Calculated properties

Mn3Co4Pt3 [P3m1] by vdW-DF2 (remark: doubtful: the run may have ended in a false, metastable or unconverged electronic or spin state) -> E$_{form}$ 0.05 eV atom⁻¹
Al1 O8 Sc3 Zn2 [R$\bar{3}$m, #166] by SevenNet-l3i5 (machine-learned potential) -> E$_{form}$ -2.80 eV atom⁻¹